Formula, Space group, System, Functional, DOS within ~0.4 eV of E_F [states/eV per atom]
Y5Si3, "P6_3/mcm, #193", "Pb_Si, 1 out of 12", optB86b-vdW, 0.671
Pt2Se3Te, "P3m1, #156", -, OFR2, 0.306
Ta4CoSi, P4/mcc, "neutral He interstitial, 24-atom cell", r2SCAN-L, 0.694
ZrSb, Cmcm, "neutral Sb vacancy (9-fold site), 36-atom cell", HSEsol, 0.462